Simulation summary

trigonal Y₂Pt₃PdZn₂ in P3m1 by rev-vdW-DF2 (remark: doubtful: it includes the strain energy of another functional's geometry) → formation energy from the elements -0.93 eV/atom
monoclinic C₃H₉Br₂IO in C2/c by BEEF-vdW (remark: doubtful: it includes the strain energy of another functional's geometry) → formation energy from the elements -0.27 eV/atom